DFT results

formula, space group, case, theory, result
Na3GaF6, Fm-3m, on the lattice of Na3InF6, GW (G0W0@PBEsol), computed band gap 9.13 eV
ScInN2, "P3m1, #156", -0.75% equibiaxial strain in (0001), GW (G0W0@PBE), computed smallest valence-to-conduction band gap at the same k-point 2.174 eV